DFT results

When La(In) (site 1 of 3) in rhombohedral ScIn₃O₆ in R3 (1/9 substitution) is calculated with MACE-MPA-0 (machine-learned potential), the ΔE_sub is -4.20 eV.

We ran PBE+D3(BJ) on Hg(Ga) (site 1 of 4) in trigonal Ga₄Se₃S in P3m1 (1/16 substitution) (remark: doubtful) and found that its ΔE_sub is 1.48 eV.

When La(Y) in B2 MgY in Pm3̄m (1/16 substitution) is calculated with DFT-r2SCAN, the ΔE_sub is 0.09 eV.

We ran rev-vdW-DF2 on Bi(Ti) in trigonal HfZrTiN₃ in P3m1 (1/4 substitution) (remark: doubtful: it includes the strain energy of another functional's geometry) and found that its ΔE_sub is 7.95 eV.